First-principles data

Calculations on AgCa₂Ge (Fm3̄m, No. 225) with r2SCAN yield a Drude plasma energy ħΩ_p of 4.19 eV, a Fermi velocity vF (rms) of 5.40 ×10⁵ m/s and a bulk resistivity × electron mean free path of 17.9 ×10⁻¹⁶ Ω m².

Calculations on AgBa₂ (C2/m, No. 12) with r2SCAN yield a stiffness coefficient c44 of 8.4 GPa, a stiffness coefficient c55 of 6.9 GPa, a stiffness coefficient c66 of 7.3 GPa, a stiffness coefficient c15 of -0.5 GPa, a stiffness coefficient c25 of 0.5 GPa and a stiffness coefficient c35 of 2.4 GPa.

Calculations on Ta₄Ca₅O₁₅ (P3̄c1, No. 165) with r2SCAN shifted to the HSE06 gap yield a long-wavelength limit of the optical refractive index n∞ of 2.02, an ε∞ of 4.09, an index of refraction at 589 nm of 2.07, a Δn (long-wavelength limit) of 0.094, a double refraction for 589 nm light of 0.100 and a νd of 34.

Calculations on CeLaBr₅ (P2₁/m, No. 11) with r2SCAN+U yield an average partial charge on lanthanum by Bader partitioning of 1.83 e, an average partial charge on cerium by Bader partitioning of 1.71 e and an average partial charge on bromine by Bader partitioning of -0.71 e.

With r2SCAN, we obtain for recoil-free γ-ray resonance absorption by iridium-193 in Ir₇Ca₃B₂ (R3̄m, No. 166) a mean isomer shift δ with respect to metallic iridium of 0.76 mm/s.

Calculations on Y(CH₃ON)₂(HCO₂)₃ (C2, No. 5) with r2SCAN shifted to the HSE06 gap yield a n (λ = 589 nm, E at 24° to a) of 1.59, an index of refraction at 589 nm for light polarized 43° from the c-axis of 1.63 and a real part of the refractive index for E ∥ b at 589 nm of 1.63.

Calculations on V₂Mg₃O₈ (R3̄m, No. 166) with r2SCAN yield an in-plane (ab) hole effective mass of 6.8 mₑ and a hole mass parallel to the c-axis of 1.6 mₑ.

With r2SCAN+rVV10, we obtain for CsScSe4 (P4/nbm) a density of states effective mass for electrons of 2.5 mₑ, an effective density of states for electrons at room temperature of 9.7e+19 cm^-3, a CB1–CB2 separation of 0.26 eV, a valence-band hole effective mass of 0.44 mₑ, a DOS effective mass m*_DOS (holes) of 1.1 mₑ and a valence band effective density of states Nv at room temperature of 3.1e+19 cm^-3.